Within r2SCAN, an O atom (bonded to 3 In and 1 Ga; 3.30 Å from the defect) at interstitial H (charge -1; as a hydroxyl; nearest metals Ga at 2.4 Å, In at 2.6 Å, In at 2.6 Å, Ga at 2.8 Å and In at 2.9 Å) in amorphous In-Ga oxide (In:Ga = 2:1) (remark: not checked against measurements; a learned potential made the glass; metals trap two of the electrons, and in HSE06 such forms are almost never as stable as charge +1; without the cell's charged background, about 0.2 eV higher per unit of positive charge; with the core hole its sign may differ) is found to have a ΔE$_{B}$(O 1s, initial state) with respect to the pristine-film O average of 0.48 eV and an O 1s binding energy shift in the initial-state approximation, relative to the same atom without the defect of 0.20 eV.
Within r2SCAN, an O atom (bonded to 2 In, 1 Ga and 1 Zn; 3.99 Å from the defect) at interstitial H (charge -1; as H on metal; nearest metals Zn at 1.9 Å, In at 1.9 Å, In at 2.1 Å, In at 3.2 Å and In at 3.3 Å) in amorphous In-Ga-Zn oxide (In:Ga:Zn = 2:2:1) (remark: not checked against measurements; a learned potential made the glass; usually not the lowest form at this charge; without the cell's charged background, about 0.2 eV higher per unit of positive charge; with the core hole its sign may differ) is found to have a ΔE$_{B}$(O 1s, initial state) with respect to the pristine-film O average of -0.21 eV and an O 1s binding energy shift in the initial-state approximation, relative to the same atom without the defect of -0.09 eV.
Within r2SCAN, an O atom (bonded to 1 Ga and 3 Zn; 2.76 Å from the defect) at interstitial H (charge -1; as a hydroxyl; nearest metals Ga at 2.3 Å, Zn at 2.4 Å, Ga at 2.7 Å, Ga at 2.8 Å and Zn at 2.9 Å) in amorphous Ga-Zn oxide (Ga:Zn = 1:2) (remark: not checked against measurements; a learned potential made the glass; metals trap two of the electrons, and in HSE06 such forms are almost never as stable as charge +1; without the cell's charged background, about 0.2 eV higher per unit of positive charge; with the core hole its sign may differ) is found to have a ΔE$_{B}$(O 1s, initial state) with respect to the pristine-film O average of 0.30 eV and an O 1s binding energy shift in the initial-state approximation, relative to the same atom without the defect of 0.13 eV.
An O atom (bonded to 3 Ga; 2.94 Å from the defect) at an O vacancy (charge 0; the missing O was bonded to 3 Ga; nearest metals Ga at 1.4 Å, Ga at 1.6 Å, Ga at 2.3 Å, Ga at 3.4 Å and Zn at 3.4 Å) in a-Ga-Zn-O (cation ratio Ga:Zn = 2:1) was studied in r2SCAN (remark: not checked against measurements; a learned potential made the glass; with the core hole its sign may differ), where its ΔE$_{B}$(O 1s, initial state) with respect to the pristine-film O average equals 0.99 eV and its O 1s binding energy shift in the initial-state approximation, relative to the same atom without the defect equals 0.06 eV.